Simulation summary

r²SCAN+rVV10 gives tricarbonyl(trimethylenemethane)ruthenium adsorbed on a full inhibitor layer of hexanethiol (bound by HexSH → C6H13S* + ½ H2; 5.6 per nm²), less one molecule per cell, on clean TiN (100) facet (simulation cell cross-section 1.78 nm²) (remark: its electronic state is in doubt) a shortest distance from the molecule's H to an inhibitor's H of 2.18 Å, a height of the precursor's Ru above the undisturbed layer's top heavy atom of 2.0 Å and a net Bader charge of the adsorbed molecule of -0.02 e.